DFT results

Q: What does r2SCAN give for a neutral Hf vacancy (6-fold site) in Hf2Pd in Fd-3m (24-atom cell, Pd-rich)?
A: The formation energy E_f is 2.1 eV.

Task: estimate the PET-OMat-S (machine-learned potential) result for a neutral Al vacancy in Ga5Al2As7 in Imm2 (28-atom cell, from the pure elements).
Answer: formation energy E_f 3.4 eV

Task: estimate the r2SCAN+rVV10 result for a neutral Ta vacancy in PdTa2Te6 in C2/m (27-atom cell, from the pure elements).
Answer: formation energy E_f 3.2 eV

Q: What does PBEsol give for a neutral vacant Nb site (Va_Nb) (site 2 of 2) in TaNb₂MoCo₁₂ in I4mm (vs. pure elements, 32 atoms/cell)?
A: The formation energy E_f is 4.1 eV.

Task: estimate the r2SCAN result for a neutral H interstitial defect (Hᵢ) in Ga₃NPAs in P3m1 (vs. pure elements, 48 atoms/cell).
Answer: formation energy E_f -0.2 eV

Q: What does LDA give for a neutral C interstitial defect (Cᵢ) in Sc₂ZrNiCu₂Al₃ in Amm2 (vs. pure elements, 36 atoms/cell) (remark: doubtful: it includes the strain energy of another functional's geometry)?
A: The formation energy E_f is 0.0 eV.

Q: What does SevenNet-0 (machine-learned potential) give for a neutral In vacancy (site 1 of 8) in In8P7Sb in R3m (48-atom cell, from the pure elements)?
A: The formation energy E_f is 2.8 eV.

Q: What does LDA give for a neutral H interstitial in TiIrAl3 in Pm-3m (30-atom cell, from the pure elements) (remark: doubtful: it includes the strain energy of another functional's geometry)?
A: The formation energy E_f is 0.6 eV.

Q: What does MACE-MPA-0 (machine-learned potential) give for a neutral vacant Al site (Va_Al) (site 3 of 5) in Ti₃CoAl₈ in P2/m (vs. pure elements, 24 atoms/cell)?
A: The formation energy E_f is 1.8 eV.

Task: estimate the HSE06 result for a neutral vacant O site (Va_O) in kapellasite (H₆Cu₃ZnO₆Cl₂) (vs. pure elements, 36 atoms/cell) (remark: doubtful: it includes the strain energy of another functional's geometry).
Answer: formation energy E_f 4.1 eV

Q: What does r2SCAN give for a neutral N vacancy (site 2 of 5) in In6N5As in P3m1 (36-atom cell, from the pure elements)?
A: The formation energy E_f is 2.1 eV.

Q: What does r2SCAN give for a neutral H interstitial defect (Hᵢ) in O3-type sodium titanium disulfide (vs. pure elements, 28 atoms/cell)?
A: The formation energy E_f is 1.1 eV.